Calculated properties

Crystal, Space group, System, Method, Result, experiment
SnSiC₂, #186, -, GGA-PBE, εs 12.2, -
high-temperature tetragonal niobium oxide phosphate, -, "neutral oxygen vacancy (next to 1 Nb), 28 atoms per supercell, pure elements as reference", MACE-MPA-0 (machine-learned potential), E_f 4.76 eV, -
HfZrO4, P-4m2, -, GGA-PBEsol, mean high-frequency relative permittivity 5.366; static refractive index n(0) averaged over directions 2.316; Δn (ne − no) -0.115, -
α-Ti, P63/mmc, "(10-10) surface, 15.1 Å film", MEAM (force field), surface energy γ 2.31 J/m2, Ti (P63/mmc): mean surface energy = 1.7 J/m²